GGA-PBE predicts that Y2Fe5Ni5 (space group Amm2, no. 38) (+3% biaxial strain in the (001) plane, other dimensions held) (remark: doubtful) has a ΔE vs. the undeformed cell of 22.76 meV per atom.
r2SCAN0 predicts that Ba2PbTiO6 (space group Fm-3m, no. 225) has a theoretical bandgap energy of 4.0 eV.
MACE-MPA-0 (machine-learned potential) predicts that ordered AlP0.75As0.25 (space group Cm, no. 8) (-3.6% uniaxial strain along [010]) has an atomic volume of 21 Å^3/atom.
GGA-PBEsol predicts that ordered Ta1.5Nb0.5O5 (space group Pm, no. 6) (+2% biaxial strain in the (001) plane) has a first-shell Ta bond distance (max.) of 2.169 Å and an εzz (z normal to the (001) plane) of -1.655 %.
MACE-MPA-0 (machine-learned potential) gives Bi2O2Se (space group I4/mmm) (+1.6% biaxial strain in the (001) plane, other dimensions held) a lowest ω_opt(Γ) (< 0 if imaginary) of -44.21 cm⁻¹.
GGA-PBEsol gives Ag2Mn3VO8 (space group R-3m) a magnetic moment per atom of 0.7 Bohr magnetons per atom.
PET-OMAD-S (machine-learned potential) gives NaPt4Sb2 (space group R-3m, no. 166) a lowest ω_opt(Γ) (< 0 if imaginary) of 44.59 cm⁻¹.
LDA (VWN) predicts that Ni4N (space group Pm-3m) (+1% biaxial strain in the (110) plane, other dimensions held) has a theoretical bandgap energy of 0.0 eV.